DFT results

Compound, Symmetry, System, Functional, Result
HfZnAl2, P4/mmm, (101) surface, DFT (r2SCAN), surface energy γ 1.9 J m⁻²
TlMn2InTe4, Ima2, -, r2SCAN+rVV10, net magnetization 0.0 μ_B/atom
K2FeGeO4, Pca2_1, -, r2SCAN+U, formation enthalpy -1.9 eV per atom
Na-Ba-Cd-Bi compound NaBaCdBi, F-43m, -, r2SCAN+rVV10, K_0 26 GPa
Li3Zr4Pt4In3Sn, R3m, -, hybrid DFT (HSE06), computed direct band gap 1.45 eV
yttrium nickel hydride YNiH6, R-3m, -, DFT (r2SCAN), atomic volume 8 Å^3/atom
thallium aluminum telluride TlAl3Te5, P2_13, -, DFT (r2SCAN), formation enthalpy -0.5 eV per atom
Ga2(SeO4)3, R-3, -, DFT (r2SCAN), m_e* 0.52 m0